formula; system; functional; remark; ΔG(separated reactants → reactant complex) at 25 °C [kJ mol⁻¹]; Gibbs energy of the addition intermediate at 25 °C measured from the isolated reactants [kJ mol⁻¹]; ΔG(TS2, Si–H cleavage + H transfer) vs. separated reactants at 25 °C [kJ mol⁻¹]; G_rel of the product complex (25 °C, reference: infinitely separated reactants) [kJ mol⁻¹]
the aqueous cleavage of the Si-H bond of Si(SiH3)(PH2)(OH)-H (a cluster model of silicon with phosphorus) by HF; 3 further explicit waters, etchant at 1 mol/L, associative path; LC-ωPBE-D3(BJ)/SMD//B3LYP-D4; this method missed its lab check; 23.7; 57.2; 68.3; -70.2